Calculated properties

According to r2SCAN meta-GGA, triclinic hafnium titanium oxide Hf3TiO8 (P-1, No. 2) (at a temperature of 300 K) has a phonon frequency at which cumulative κ_lat reaches 50% of the total of 66 cm-1 and a phonon frequency at which cumulative κ_lat reaches 90% of the total of 293 cm-1.
According to r2SCAN meta-GGA, orthorhombic lanthanum hafnium oxide La2Hf2O7 (Cmc2_1, No. 36) has a position of the strongest infrared absorption band of 261 cm-1, an intensity of the strongest IR band of 2048 km/mol, a total IR intensity of 12211 km/mol and a highest LO frequency of the IR-active modes of 786 cm-1.
According to r2SCAN + SOC, p-type carriers in orthorhombic strontium yttrium copper selenide SrYCuSe3 (Cmcm, No. 63) has a S at carrier concentration 1e+18 cm⁻³ and T = 900 K of 682 uV/K, a S at carrier concentration 1e+19 cm⁻³ and T = 900 K of 487 uV/K, a S at carrier concentration 1e+20 cm⁻³ and T = 900 K of 295 uV/K and a S at carrier concentration 1e+21 cm⁻³ and T = 900 K of 131 uV/K.
At the r2SCAN+rVV10 level, monoclinic CeSe2S (P2_1/m, No. 11) shows a S a-axis RMS displacement at 298 K of 0.093 Å, a b-axis RMS displacement of S at 298 K of 0.100 Å and an rms vibrational amplitude of sulfur in the c direction at 298 K of 0.110 Å.